First-principles data

- Ru(dmpd)2 adsorbed on Ru(0001) precovered with 0.6 dmpd per nm², 1.59 nm² cell, dmpd: 2,4-dimethylpentadienyl: rev-vdW-DF2 net Bader charge on the adsorbate -0.26 e, work function change on adsorption -0.80 eV, highest harmonic wavenumber of the adsorbate 3095 cm-1
- PH₃ on the fluorinated (111) surface of bixbyite In₂O₃ carrying 10.1 F atoms per nm², coverage 0.56 per nm², intact: r2SCAN+rVV10 (remark: electrons probably enter the slab's conduction band, so it's sensitive to the cell and method; a lower structure may have been missed; one of several forms of this termination) net Bader charge on the adsorbate 1.58 e, vacuum level shift on adsorption -1.45 eV
- SiH₃CH₃* on Si-terminated CoSi₂(111) precovered by CH₃* at 5.4 nm⁻², 1.12 nm² cell: rev-vdW-DF2 (remark: the surface itself rearranges) net Bader charge on the adsorbate -0.02 e, work function change on adsorption -0.05 eV, highest harmonic wavenumber of the adsorbate 3023 cm-1
- Si3H8 adsorbed on Si-terminated NbSi2(10-12) precovered with 6.5 Br per nm², 1.53 nm² cell: rev-vdW-DF2 (remark: the surface itself rearranges; an adsorbed state may be short-lived) net Bader charge on the adsorbate 0.00 e, work function change on adsorption -0.03 eV, highest harmonic wavenumber of the adsorbate 2161 cm-1